Simulation summary

With rev-vdW-DF2, we obtain for the band of the O-H stretch of OH bonded to Si (the lower in wavenumber of 2 such; one mode per cell) at the reacting site after the step O-SiMe3* + Al2Me6 → O-Al2Me5* + SiMe4 (earlier: SiMe3(NMe2) binds at O-H and loses NMe2 as HNMe2) on α-cristobalite SiO2(101) with 4.9 single silanols per nm² (1.6 nm² cell) (remark: not checked against measurements; the product may have lower forms) a per-cell infrared absorption intensity for light polarized normal to the surface of 21 km/mol.